First-principles data

aqueous-phase reaction of HF plus HCl with the low-k SiCOH model cluster Si(CH₃)(OH)₂–OSiH₃ that breaks the Si–O bond, 3 further explicit waters, etchant at 1 mol/L, its parts already together, associative path
functional: PBE0-D3(BJ)/SMD//B3LYP-D4
remark: this method missed its lab check
G(reactant complex) − G(separated reactants) at 25 °C: 8.6 kJ/mol
ΔG‡(TS1) relative to separated reactants (Si–F formation + 2 H transfers, 25 °C): 64.7 kJ/mol
ΔG for forming the first intermediate, an adduct, from the separate reactants at 25 °C: 33.2 kJ/mol
ΔG(separated reactants → TS2) at 25 °C (H transfer): 60.2 kJ/mol
second-intermediate free energy referenced to the free reactants (adduct, 25 °C): 51.6 kJ/mol
Gibbs free energy of TS3 (Si-O bond cleavage and H transfer) relative to the separated reactants at 25 °C: 58.9 kJ/mol

cleavage of the Si–Br bond by water, assisted by NH₃, in the Si(SiH₃)₃–Br cluster model of halogen-etched silicon in aqueous solution, 3 further explicit waters, etchant at 1 mol/L, direct path with no adduct
functional: ωB97M-V/C-PCM//B3LYP-D4
remark: this method missed its lab check
G(reactant complex) − G(separated reactants) at 25 °C: 31.4 kJ/mol
Gibbs free energy of the product complex relative to the separated reactants at 25 °C: -51.4 kJ/mol